Calculated properties

With DFT-HSE06, we obtain for F on O's site next to Ti on Hf's site in monoclinic HfO2 (P21/c) (charge -1, spin 1, on the O site with 3 Hf at a mean 2.08 Å, about C1 symmetry, nucleus: Ti with 6 O at 2.13 to 2.34 Å and 1 F at 2.22 Å, part of the defect and with the most spin) a ∫(ρ↑ − ρ↓) dV over the atom's Voronoi cell of 1.652 electrons, a s-projected spin magnetization within the atom's PAW sphere of 0.007 electrons, a p-orbital spin population in the atom's PAW sphere of 0.011 electrons and a Nd↑ − Nd↓ in the atom's PAW sphere of 1.554 electrons.

Calculations on fcc Cu with interstitial B at its Σ5 (210)[001] symmetric tilt grain boundary (coverage of 1 B per 0.14 nm² of grain boundary, loaded in tension perpendicular to the boundary at 0 K without Poisson contraction, 30-site bicrystal supercell with a smallest lateral dimension of 3.6 Å and boundaries separated by 12 Å, strain referenced to the pristine bicrystal's length) with DFT-r2SCAN (remark: not fully relaxed) yield a distance from the center of the largest void to the nearest nucleus at 27% strain of 2.7 angstrom and a peak sideways sliding between neighbouring atoms at ε = 27% of 1.4 angstrom.

Calculations on interstitial C in alpha-Al2O3 (R-3c) (charge -2, no free-carrier scattering, 1e20 defects/cm³, averaged over directions) with PBEsol (partly with r²SCAN force constants) + T-matrix and Boltzmann transport (remark: the same calculation in r2SCAN missed its lab check on dopants that give free carriers; the defect's scattering is probably a little low) yield a lattice contribution to the thermal conductivity at 200 K of 40.0 W/mK, a lattice contribution to the thermal conductivity at 400 K of 19.5 W/mK and a lattice contribution to the thermal conductivity at 600 K of 13.5 W/mK.

With optB88-vdW//rev-vdW-DF2, we obtain for the reaction Ru(Me-amd)2(CO)2* → Ru(Me-amd)2(CO)* + CO* on Ru(0001) precovered with 5.0 H per nm² (1.59 nm² cell, Me-amd: N,N'-dimethylacetamidinate) (remark: the same calculation in rev-vdW-DF2 missed its lab check on clean surfaces' barriers; the search may have missed a lower arrangement of the layer) an energy barrier for the surface reaction from the adsorbed initial state of 0.27 eV and a transition-state energy referenced to the vapour-phase reactant of -4.16 eV.

Calculations on an ordered monolayer of the amine C12H27N (R-NH2 → RNH2*, R = dodecyl) on bare Re(0001) (5.08 molecules per nm², 1 per cell) with rev-vdW-DF2 (remark: this kind of calculation missed its lab check; such changes were mostly too negative) yield a Φ_coated − Φ_uncoated of -3.05 eV.

With DFT-r2SCAN, we obtain for the vacancy-Sn pair (V_In–Sn_Ga) in indium gallium zinc oxide (InGaZnO4) (P2/m, #10) (ordered cation arrangement, at the In site with 6 O nearest neighbours, mean distance 2.19 Å, net magnetization 2 μB in charge state 0 and 1 μB in charge state -1) (remark: one charge is never the lowest (negative U); the same atoms are lower as another defect; such values missed their lab check) an effective phonon energy ħΩ in charge state 0, along the 0/-1 configuration coordinate of 22 meV, an E_rel (q = -1, from the q = 0 geometry) of 0.41 eV, a Huang–Rhys S of the final charge state -1 after a vertical transition at the geometry of charge state 0 of 9.8, an effective phonon energy ħΩ in charge state -1, along the 0/-1 configuration coordinate of 24 meV and a full width at half maximum of the emission band at 0 K for electron capture at charge 0 of 0.35 eV.

Calculations on interstitially incorporated In in amorphous TiB2 (geometry-optimized from the largest cavities, site average) with PBEsol on r²SCAN geometries (remark: not checked against measurements; a learned potential made the glass; an estimate, as the glass settled further at some sites; the glass settled further at some sites) yield an E_sol (ref. bulk In) of 1.25 eV.

Calculations on a C atom (in CH3; bonded to 3 H, and to 3 Rh of the surface) of the adsorbed product of the step NMe2* → NMe* + CH3* (earlier: NMe2 is adsorbed alone) on bare Rh(111) (coverage 1.01 per nm²) with r²SCAN on r²SCAN+rVV10 geometries (remark: the product may have lower forms) yield a ground-state q_Bader(C) of -0.40 e, a Bader charge on C in the core-hole state, including the charge of the hole of -1.15 e and an adsorbate Bader electron gain in the core-hole state (overstates charge transfer) of 0.73.

Calculations on a Cr-on-B substitution (Cr_B) in zinc-blende BN (charge 0, spin 3/2, about C2v symmetry, nucleus: B with 4 N at 1.49 to 1.58 Å, 2.64 Å from the atom with the most spin, mean of 2 alike) with DFT-HSE06 yield a ¹¹B quadrupolar coupling constant CQ of 0.34 MHz, a quadrupole asymmetry parameter of 0.86, a ∫(ρ↑ − ρ↓) dV over the atom's Voronoi cell of 0.016 electrons, a s-projected spin magnetization within the atom's PAW sphere of 0.001 electrons and a p-orbital spin population in the atom's PAW sphere of 0.002 electrons.

With DFT-r2SCAN, we obtain for Rh diffusing by the vacancy mechanism in titanium nitride (TiN) (Fm-3m, #225) (on the Ti sublattice, in a pair with one Ti vacancy) (remark: not checked against measurements) a solute–vacancy binding energy (positive = attractive) of 0.18 eV.

Calculations on an O atom (bonded to 1 In and 2 Ga; 2.37 Å from the defect) at interstitial H (charge -1; as a hydroxyl; nearest metals Ga at 2.4 Å, Ga at 2.4 Å, Ga at 2.5 Å, In at 2.6 Å and Ga at 3.1 Å) in amorphous oxide of In and Ga in the atomic ratio 1:2 with LAK on r²SCAN geometries (remark: such values missed their lab check; a learned potential made the glass; metals trap two of the electrons, and in HSE06 such forms are almost never as stable as charge +1; includes a lasting rearrangement of the glass) yield a ¹⁷O quadrupole coupling constant (C_Q) of 4.97 MHz.

With HISS, we obtain for Fe_In near the a-HfO2/a-In3GaZn2O8 interface (z = 0.7 Å into a-In3GaZn2O8 (z = 0 at interface 2), bonding neighbors: 6 O) (remark: one site in one model; the glass itself may hold the carrier) a 0/-1 trap level above the valence band edge of amorphous In3GaZn2O8 of 2.96 eV.

With PBEsol on HSE06 geometries, we obtain for the Y-Ti pair (Y_Al–Ti_Al) in 2H-AlN (charge 0, spin 1/2, about Cs symmetry, nucleus: Al with 4 N at 1.84 to 1.91 Å, 3.22 Å from the atom with the most spin, mean of 2 alike) a quadrupole coupling constant CQ(²⁷Al) of 3.43 MHz and a ∫(ρ↑ − ρ↓) dV over the atom's Voronoi cell of 0.007 electrons.

With DFT-r2SCAN, we obtain for a Zn atom (bonded to 4 O; 3.42 Å from the defect) at interstitial H (charge +1; as a hydroxyl; nearest metals Zn at 2.4 Å, Zn at 2.5 Å, In at 2.6 Å, Zn at 2.6 Å and Zn at 3.0 Å) in amorphous oxide of In and Zn in the atomic ratio 2:1 (remark: such values missed their lab check; a learned potential made the glass) a ⁶⁷Zn NMR quadrupolar coupling parameter C_Q of -10.6 MHz and a η (EFG) of 0.59.

With DFT-PBEsol, we obtain for the band of the In-O stretch of OH bonded to In (one mode per cell) at the reacting site after the step In-O-H* + HfCl4 → In-O-HfCl3* + HCl (earlier: InMe3 binds at O-H and loses Me as CH4, then H2O replaces the grafted group's Me with OH, releasing CH4 (twice)) on α-cristobalite SiO2(101) surface with 4.9 single silanol groups per nm² (supercell cross-section 1.6 nm²) (remark: another conformer than in r2SCAN+rVV10; the product may have lower forms) an avg. bond length (stretching bonds) of 2.004 angstrom.

With DFT-r2SCAN, we obtain for the H-Si pair (H_i–Si_In) in zinc-blende InP (charge 0, C3v symmetry, local vibrational mode: the 4th highest of 7, mostly of atoms other than the defect's H and Si) (remark: may lie within the host's longitudinal optical band) an isotopic shift Δν in the harmonic approximation (³⁰Si relative to ²⁸Si at the Si atom of the defect) of -0.4 1/cm.

Calculations on an extra Rh atom in amorphous Y2Si2O7 (charge +1, mean over cells) with DFT-r2SCAN (remark: a learned potential made the glass) yield a Bader charge of Rh in the initial state of the migration of 0.52 e, a net spin moment at the initial site of the migration path of 0.0 Bohr magnetons, a dNN(Rh) in the initial state of migration of 2.04 angstrom and an initial-state strain energy of the glass matrix for migration of 2.10 eV.

Calculations on the removal of one surface atom as SiO(g) on initially bare NiSi(010), in the setting Pnma, whose b is the shortest axis, after adsorbing 28.3 O per nm² (1.13 nm² cell) with rev-vdW-DF2//r²SCAN+rVV10 (remark: not checked against measurements; a rebuilt layer, which a real surface needn't reach; an upper bound; r2SCAN+rVV10's magnetism here may be an artefact; the starting surface has a lower form) yield a ΔE_rem (minimum over sites found, any ligands supplied by the surface) of 6.07 eV.

With r²SCAN+rVV10, we obtain for the reaction GeH3SiH3(g) → GeH3* + SiH3* (dissociative adsorption) at the two atoms of one dimer (bare Si and bare Si) on (2×1)-reconstructed Si(001) slab with the remaining surface sites capped by Cl atoms (slab area 2.36 nm² per cell) a saddle-point distance R(Ge···Si) of the bond formed in the reaction of 2.63 angstrom, a Si···Si distance at the TS (bond formation) of 2.97 angstrom, a saddle-point distance R(Ge···Si) of the bond broken in the reaction of 2.58 angstrom and a lower bound on the imaginary frequency of the transition state of 317 1/cm.

Calculations on the H-Hf pair (H_i–Hf_La) in A-La2O3 (charge 0, at a 4-fold site of O, Cs symmetry, local vibrational mode: the 3rd highest of 5) with RPBE at r²SCAN's lattice yield an ω_harm (70-site cell, 1 k-point) of 786 1/cm.

With DFT-HSE06, we obtain for Ta in an interstitial position (Ta_i) in β-Si3N4 (P6_3/m, #176) (M_tot = 2 μ_B at q = +3, M_tot = 3 μ_B at q = +2) (remark: such barriers missed their lab check, and real ones can be far lower) a hole capture barrier Eb (classical, CCD, initial charge state q = +2) of 0.02 eV and a Marcus barrier height for hole trapping at the defect with charge +2 of 0.02 eV.

With optB88-vdW//rev-vdW-DF2, we obtain for the reaction SiHCl3* → SiHCl2* + Cl* on Si-terminated tetragonal MoSi2(112) precovered with 19.4 Mo per nm² (1.24 nm² cell) (remark: the same calculation in rev-vdW-DF2 missed its lab check on clean surfaces' barriers; no saddle was found on the path; it binds differently on the clean surface; further bonds break past the saddle) a coverage-induced shift of the proposed path's energy maximum (vs. clean surface, gas-phase reference) of -1.08 eV.

Calculations on Co in an interstitial position (Co_i) in rutile GeO2 with DFT-r2SCAN yield a QTAIM charge of the Co atom with the defect in the +3 charge state of 1.42 e, a QTAIM charge of the Co atom with the defect in the +2 charge state of 1.14 e and a QTAIM charge of the Co atom with the defect in the +1 charge state of 0.90 e.

With PBEsol on rescaled RPBE geometries, we obtain for the S–vacancy complex in Ni (Fm-3m, #225) (FM, with equilibrium vacancies, at 1 bar S2, compound formation neglected) (remark: not checked against measurements; beyond the dilute limit, so only a formal value) a log₁₀ solubility of S (S/host atomic ratio) at 100 °C of 6.1, a log₁₀ solubility of S (S/host atomic ratio) at 400 °C of 2.1 and a log₁₀ solubility of S (S/host atomic ratio) at 800 °C of 0.3.